Simulation summary

Calculations on the band of the symmetric C-H stretch of CH3 bonded to Ge (one mode per cell) at the reacting site after the step SiH3CH3(g) → SiH3* + CH3* (at the two atoms of one dimer (bare Ge and bare Ge)) on otherwise H-covered Si(001)-2×1 (2.4 nm² cell) with r²SCAN+rVV10 (remark: not checked against measurements; this method's intensities are noisy on Si and Ge, and weak ones by twofold or more; the product may have lower forms) yield an integrated IR absorption intensity per cell, polarised along the surface normal of 2.4 km/mol. With DFT (PBEsol), we obtain for the band of the symmetric N-H stretch of weakly hydrogen-bonded NH2 bonded to Al (3 modes per cell) at the reacting site before the step N-H* + Hf(NEtMe)4 → N-Hf(NEtMe)3* + HNEtMe on AlN(10-10) with 1 ML NH2 atop surface Al and 1 ML H atop surface N (one per site) (lateral cell size 0.9 nm²) (remark: not checked against measurements) an integrated IR absorption intensity per cell, polarised along the surface normal of 0.4 km/mol. With rev-vdW-DF2, we obtain for the band of the Hf-N stretch of N bonded to two C and Hf (mixed with the rock of CH3 bonded to N; one mode per cell) at the reacting site after the step O-Hf(C5H5)(NMe2)2* → O-HfH(C5H5)(NMe2)* + MeN=CH2 (earlier: HfCp(NMe2)3 binds at O-H and loses NMe2 as HNMe2) on OH-terminated α-cristobalite SiO2(101) with 4.9 single Si-OH groups per nm² (lateral cell size 1.6 nm²) (remark: not checked against measurements; the product may have lower forms) an integrated IR absorption intensity per cell, polarised along the surface normal of 2.2 km/mol. Calculations on the band of the antisymmetric Hf-O stretch of OH bonded to two Hf (mixed with the skeletal bend at Hf bonded to N and six O; 4 modes per cell) on aminated monoclinic HfO2(001), with 3.8 bridging NH2 and 3.8 bridging OH per nm² (lateral cell size 1.1 nm²) with DFT (PBEsol) (remark: not checked against measurements; less sure, as it couples to atoms that were held) yield an integrated IR absorption intensity per cell, polarised along the surface normal of 4.8 km/mol. With DFT (PBEsol), we obtain for the band of the bend of OH bonded to Si (mixed with the motion of the slab's own bonds; Si-O stretch of OH bonded to Si; 3 modes per cell) on Si0.5Ge0.5(100), with OH on each dimer's Si and H on its Ge, on alternate sides of the row (1.2 nm² cell) (remark: not checked against measurements; one random arrangement of the alloy; rough, from few k-points) a sum of the two in-plane components of the infrared intensity per cell of 340 km/mol. Calculations on the band of the O-H stretch of OH bonded to Ge (one mode per cell) at the reacting site after the step O-H* + Hf(NEtMe)4 → O-Hf(NEtMe)3* + HNEtMe on fully passivated Ge(100)-2×1 with one OH on each dimer atom along one side of the row and one H on each along the other (lateral cell size 1.3 nm²) with r²SCAN+rVV10 (remark: not checked against measurements; this method's intensities are noisy on Si and Ge, and weak ones by twofold or more; the product may have lower forms) yield an integrated IR absorption intensity per cell, polarised along the surface normal of 5.1 km/mol. With r²SCAN+rVV10, we obtain for the band of the bend of OH bonded to two Al (the 3rd highest in wavenumber of 3 such; 2 modes per cell) at the reacting site before the step O-H* + MoF6 → O-MoF5* + HF on surface-hydroxylated α-Al2O3(0001) with bridge-bonded OH at an areal density of 15.3 nm⁻² (lateral cell size 1.4 nm²) (remark: not checked against measurements; less sure, as it couples to atoms that were held) an integrated IR absorption intensity per cell, polarised along the surface normal of 4.6 km/mol. Calculations on the band of the bend of NH bonded to two Si (the 2nd highest in wavenumber of 4 such; one mode per cell) at the reacting site before the step N-HfCl3* + NH3 → N-HfCl2(NH2)* + HCl (earlier: HfCl4 binds at N-H and loses Cl as HCl) on β-Si3N4(0001) with surface densities of 6.0 nm⁻² for NH2 and 6.0 nm⁻² for NH (lateral cell size 1.5 nm²) with r²SCAN+rVV10 (remark: not checked against measurements) yield an integrated IR absorption intensity per cell, polarised along the surface normal of 4.5 km/mol.